Computed values

Formula; Symmetry; Case; Theory; Ionization energy [eV]
tetragonal Pb3SnSe3Te; P4mm; (110)-oriented surface, 15.7 Å thick film; r2SCAN meta-GGA; 4.15